Calculated properties

DFT-LDA run on CuIn4MnSe8 [No. 160], neutral missing indium atom (v_In) (6-fold site), 28-atom cell finished: DOS within ~0.4 eV of E_F = 0.430 states/eV per atom, spin polarization P close to the Fermi level = 16.78 %, total magnetic moment per cell = 5.586 μ_B, highest spin moment of any atom = 3.190 μ_B